DFT results

[r²SCAN+rVV10] TiY4Sb5 [P-3m1] (remark: the magnetic order is undecided): net spin moment = 0.09 μB/atom
[r2SCAN] NbFeAgLiO5 [C2]: formation enthalpy = -1.99 eV atom⁻¹
[r²SCAN+rVV10] BiVTa2 [P4/mmm]: formation enthalpy = -0.02 eV atom⁻¹
[r²SCAN+rVV10] InCuGe2P4 [I-42m]: formation enthalpy = -0.15 eV atom⁻¹
[r2SCAN] TaSc3Ag6LaKO12 [P312]: formation enthalpy = -2.22 eV atom⁻¹
[r2SCAN] DyMo2Fe10 [Immm], (130) surface: surface energy = 2.38 J m-2
[HSE06] ScY3P4 [R3m]: calculated minimum direct band gap = 0.64 eV
[r²SCAN+U] Ni3ZnO4 [P-3m1]: net spin moment = 0.03 μB/atom
[r²SCAN+rVV10] V3Sc2Sb4 [I4/mmm]: density = 6.55 g/cm3, E_hull (compound itself excluded from the hull) = 343 meV/atom, E_coh = 4.14 eV atom⁻¹, total DOS at the Fermi energy = 0.48 per eV per atom
[r2SCAN] PtGaSi2 [Cmcm]: average volume per atom = 19.2 A^3/atom
[r2SCAN] TeO3 [Fd-3m], (100) surface plane: valence band maximum below the vacuum level = 7.07 eV
[r2SCAN] Al5Fe2Ge3 [P3m1]: formation enthalpy = -0.12 eV atom⁻¹
[r2SCAN] MnLuSi [Pnma], (201) surface plane: WF = 3.69 eV
[r²SCAN+rVV10] Mg5SiP2 [C2/m]: density = 2.04 g/cm3, E_hull (compound itself excluded from the hull) = 39 meV/atom, E_coh = 3.17 eV atom⁻¹
[r2SCAN] AlMn6Sb [P4/mmm], (100) surface plane: surface energy = 1.40 J m-2
[r2SCAN] CaGe2As2 [P-1]: average volume per atom = 24.6 A^3/atom
[r²SCAN+rVV10] YCF7 [I4/mcm]: formation enthalpy = -2.92 eV atom⁻¹
[G0W0@HSE06 with spin-orbit coupling] Ir3Ge7 [Im-3m], start: HSE06: classification margin from one-shot GW = 0.00 eV, E_inv (G0W0, negative for inverted bands) = 0.00 eV, persistent inversion energy in the single-shot GW approximation = 0.00 eV
[r2SCAN] Ga8Co4Y [I4/mmm]: stabilization energy of the best altermagnetic state over the best non-altermagnetic state = -0.6 meV per magnetic atom
[r2SCAN] Ba5CAs2 [Pnma]: net spin moment = 0.00 μB/atom
[r²SCAN+rVV10] Sn2Cu3O5 [P2_1/c]: formation enthalpy = -1.25 eV atom⁻¹
[r²SCAN+rVV10] NiZnY2Se5 [Pm]: density = 5.34 g/cm3, E_hull (compound itself excluded from the hull) = 103 meV/atom, E_coh = 4.58 eV atom⁻¹
[r²SCAN+rVV10] Co2BPSe6 [P-1]: density = 5.56 g/cm3, E_hull (compound itself excluded from the hull) = -17 meV/atom, E_coh = 3.94 eV atom⁻¹
[r2SCAN] SnCa3O4 [P2_1/m]: average volume per atom = 14.7 A^3/atom